[BEEF-vdW] Ni7Ge4 in Imm2: density of states within about 0.4 eV of the Fermi energy = 0.522 states/eV per atom
[DFT (LDA)] Co2Ge in Pnma, no spin: density of states within about 0.4 eV of the Fermi energy = 1.160 states/eV per atom
[BEEF-vdW] La2Y2PtCu3 in Pmm2, Pmm2 order with 75% unlike pairs: density of states within about 0.4 eV of the Fermi energy = 0.909 states/eV per atom
[BLYP] Hf8Ru3Ni in P4/mmm: density of states within about 0.4 eV of the Fermi energy = 0.928 states/eV per atom
[DFT-PBEsol] W2CoIr in Pmma, -1.5% biaxial strain in the (010) plane: density of states within about 0.4 eV of the Fermi energy = 0.759 states/eV per atom, E_strained − E_unstrained = 13.31 meV per atom, half-trace of the in-plane stress tensor (compression negative) = -10.17 GPa
[LDA+SOC] 4Hb-TaS2 in P63/mmc, +1.5% biaxial strain in the (0001) plane: density of states within about 0.4 eV of the Fermi energy = 0.558 states/eV per atom
[DFT-r2SCAN] PuPd2Si2 in I4/mmm, +0.8% biaxial strain in the (110) plane: density of states within about 0.4 eV of the Fermi energy = 0.959 states/eV per atom, highest spin moment of any atom = 5.005 Bohr magnetons
[SCAN+rVV10] Nb3WCo8Al4 in Pm-3m: density of states within about 0.4 eV of the Fermi energy = 0.185 states/eV per atom, spin polarization near EF = 89.45 %, highest spin moment of any atom = 1.244 Bohr magnetons
[r2SCAN+SOC] Hf4GaO8 in F-43m, -1.5% biaxial strain in the (001) plane: density of states within about 0.4 eV of the Fermi energy = 0.220 states/eV per atom, E_strained − E_unstrained = 2.443 meV per atom, half-trace of the in-plane stress tensor (compression negative) = -1.534 GPa
[DFT-PBEsol] Y2ScMo9 in R-3m: density of states within about 0.4 eV of the Fermi energy = 0.909 states/eV per atom
[DFT-r2SCAN] Sn3Ge2Si7 in Cm, -1.2% uniaxial strain along [001]: density of states within about 0.4 eV of the Fermi energy = 0.063 states/eV per atom, E_strained − E_unstrained = 1.087 meV per atom, applied uniaxial stress (σ > 0 for tension) = -1.172 GPa
[HSEsol] Ba7Y3S2 in Cmmm: density of states within about 0.4 eV of the Fermi energy = 1.281 states/eV per atom
[optB88-vdW] VPt4Se8Te2 in P3m1: density of states within about 0.4 eV of the Fermi energy = 0.419 states/eV per atom, spin polarization near EF = 36.91 %, highest spin moment of any atom = 1.662 Bohr magnetons
[DFT-PBEsol] NiWSe4 in P2/c, -1.5% uniaxial strain along [100]: density of states within about 0.4 eV of the Fermi energy = 0.627 states/eV per atom, E_strained − E_unstrained = 1.232 meV per atom, applied uniaxial stress (σ > 0 for tension) = -1.365 GPa
[DFT-PBEsol] Fe5Co2Ni in I4/mmm: density of states within about 0.4 eV of the Fermi energy = 0.911 states/eV per atom, spin polarization near EF = -53.37 %, highest spin moment of any atom = 2.652 Bohr magnetons
[WC] CoNi5S8 in F-43m, +0.8% uniaxial strain along [110]: density of states within about 0.4 eV of the Fermi energy = 0.595 states/eV per atom
[DFT-PBEsol] RuRh2In3 in I4/mmm, +2.25% biaxial strain in the (001) plane: density of states within about 0.4 eV of the Fermi energy = 0.376 states/eV per atom, E_strained − E_unstrained = 12.22 meV per atom, half-trace of the in-plane stress tensor (compression negative) = 5.468 GPa
[SCAN] ZrTi7S8 in P-6m2 (remark: doubtful: the average over energy may be far from the value at the Fermi level itself, and can even change the other way): density of states within about 0.4 eV of the Fermi energy = 0.255 states/eV per atom
[optB88-vdW] Hf2TaPtS8 in P3m1: density of states within about 0.4 eV of the Fermi energy = 0.224 states/eV per atom
[r2SCAN+SOC] NbW3Se5Te3 in P3m1, -1.5% uniaxial strain along [0001]: density of states within about 0.4 eV of the Fermi energy = 0.245 states/eV per atom
[rev-vdW-DF2] Zr2Ti2Si3GeTe4 in C2: density of states within about 0.4 eV of the Fermi energy = 0.268 states/eV per atom
[BEEF-vdW] Mn2FeCo4Ni5 in Pmm2: density of states within about 0.4 eV of the Fermi energy = 1.165 states/eV per atom, spin polarization near EF = -3.39 %, highest spin moment of any atom = 2.897 Bohr magnetons
[DFT-PBEsol] SrCaIrAuIn4 in P1, +1% biaxial strain in the (001) plane: density of states within about 0.4 eV of the Fermi energy = 0.471 states/eV per atom, E_strained − E_unstrained = 1.339 meV per atom, half-trace of the in-plane stress tensor (compression negative) = 0.899 GPa
[DFT-r2SCAN] Ba3Cu6SiGe2 in C2/m, +1.5% biaxial strain in the (001) plane: density of states within about 0.4 eV of the Fermi energy = 0.374 states/eV per atom, half-trace of the in-plane stress tensor (compression negative) = 2.629 GPa